* La₃Sb₂S (P-3m1): r²SCAN+rVV10 bulk modulus B 65 GPa
* Ba₂RhAg₂ (C2/m): r2SCAN (remark: metallic, and in good metals electrons carry most of the heat) Pugh ratio (K/G) 2.73, speed of sound (longitudinal) 2.68 km/s, transverse sound velocity 1.33 km/s, average sound velocity 1.49 km/s, ΘD 144 K, κL,min 0.31 W/mK